| Formula | System | Method | Remark | Hirshfeld charge at the TS geometry of the H atom taking part in the reaction [e] | Hirshfeld charge at the TS geometry of the Hf atom taking part in the reaction [e] | Hirshfeld charge at the TS geometry of the N atom taking part in the reaction [e] | Slab HOMO energy vs. vacuum after reaction (any gas-phase product removed) [eV] | Energy of the slab's lowest unoccupied state relative to the vacuum level after reaction and removal of any gas-phase product [eV] |
|---|---|---|---|---|---|---|---|---|
| OH-functionalized amorphous Ta2O5 (4.7 groups/nm²) | reaction O-H* + O-Hf(C5H5)(NMe2)2* → (O)2Hf(C5H5)(NMe2)* + HNMe2 (later ligand exchange; following O-H* + HfCp(NMe2)3 → O-Hf(C5H5)(NMe2)2* + HNMe2; the grafted Hf is bonded to one O of the surface), in-plane supercell area of 1.27 nm² | r²SCAN+rVV10 | one patch of a glass that a learned potential made; the starting surface has a lower form | 0.06 | 0.88 | -0.18 | -5.54 | -2.55 |